1. TaH$_{3}$As$_{2}$O$_{9}$ (space group C2, #5): r2SCAN ΔH$_{f}$ -1.61 eV/atom